DFT results

Task: estimate the r²SCAN, at 300 K with vibrations result for La4PdTl12 in Im-3m.
Answer: V(300 K) from r2SCAN with phonon contributions 28.26 Å³/atom

Task: estimate the r²SCAN, at 300 K with vibrations result for Tm6Zn23 in Fm-3m.
Answer: V(300 K) from r2SCAN with phonon contributions 16.84 Å³/atom